Within r²SCAN-D4//ωB97X-D3(BJ), the appearance of F⁺ from gaseous C5F12 under electron impact (co-products: CF3CF2CF2CF2CF2 + 2 e⁻) (parent molecule: perfluoropentane) is found to have a thermochemical threshold at 0 K of 22.66 eV.
the aqueous cleavage of the Si-Ge bond of Si(GeH3)(OH)2-GeH3 (a cluster model of SiGe) by OH⁻ (3 further explicit waters, etchant at 1 mol/L, associative path) was studied in DLPNO-CCSD(T)/CBS//B3LYP-D4 plus ωB97M-V/SMD solvation (remark: this method missed its lab check; ωB97M-V's barriers for Ge and SiGe are far above those from measured etch rates), where its Gibbs free energy barrier at 25 °C (largest rise from the reactants or any preceding minimum) equals 55.8 kJ mol⁻¹ and its log10(k_Eyring/s⁻¹) per bond at 25 °C with 1 mol/L etchant equals 3.0.
Within r²SCAN+rVV10, Li single atom on freestanding graphene with a V_6 hole (one C6 ring removed) edged by 6 substitutional O atoms (as-landed position, N_sheet = 66 with PBC) is found to have an E_vac − E_F on the atom's side of 3.11 eV.
the isolated neutral Na–Hf diatomic system (ΔE = E_pair − ΣE_atom, lowest electronic state identified) was studied in scalar-relativistic r²SCAN (remark: not checked against measurements), where its interaction energy at a separation of 0.6 Å equals 625.7 eV, its interaction energy at a separation of 0.7 Å equals 357.7 eV and its interaction energy at a separation of 0.8 Å equals 216.9 eV.
Within LAK on r²SCAN geometries, an In atom (bonded to 5 O; 2.68 Å from the defect) at interstitial H (charge -1; as a hydroxyl; nearest metals Zn at 2.5 Å, In at 2.6 Å, In at 2.7 Å, Zn at 2.8 Å and In at 2.8 Å) in amorphous In-Zn oxide (In:Zn = 1:1) (remark: such values missed their lab check, which had only other elements; a learned potential made the glass; it may ionize in a larger cell; metals trap two of the electrons, and in HSE06 such forms are almost never as stable as charge +1; includes a lasting rearrangement of the glass) is found to have a C_Q (e²qQ/h) of ¹¹⁵In of 135 MHz.
An O atom (bonded to 3 In and 1 Ga; 2.65 Å from the defect) at interstitial H (charge -1; as H on metal; nearest metals Ga at 1.6 Å, In at 2.5 Å, In at 2.8 Å, In at 3.1 Å and Ga at 3.2 Å) in amorphous InGaZnO4 was studied in DFT-r2SCAN (remark: such values missed their lab check; a learned potential made the glass; usually not the lowest form at this charge), where its ¹⁷O quadrupole coupling C_Q (eQV_zz/h) equals 2.04 MHz and its quadrupole asymmetry parameter η equals 0.47.
Within DFT-PBEsol, TiAs [P63/mmc] (r2SCAN-optimized geometry) is found to have a ρ₀λ product along a (constant mean free path approximation) of 22.1 ×10⁻¹⁶ Ω m², a ρ₀λ product along c (constant mean free path approximation) of 32.1 ×10⁻¹⁶ Ω m² and a ρλ product (constant mean free path, from the direction-averaged conductivity) of 24.6 ×10⁻¹⁶ Ω m².
The etch step (*Si)2(*SiF)GeF + HF(g) → (*Si)(*SiF)GeF2 + *SiH (HF breaking the Ge-Si back bond; Ge in place of the reacting Si atom) on Si(100)-(2×1) slab fully F-capped at the dimers, one F per dimer atom (1.18 nm² supercell) was studied in transition-state theory on RPBE//r²SCAN+rVV10 (remark: r2SCAN+rVV10 missed its lab check on barriers), where its log10 r (r in s⁻¹ per free site) from the gas phase at 1 Torr, 25 °C equals -23.7, its log10 r (r in s⁻¹ per free site) from the gas phase at 1 Torr, 250 °C equals -12.3 and its log10 r (r in s⁻¹ per free site) from the gas phase at 1 Torr, 600 °C equals -6.1.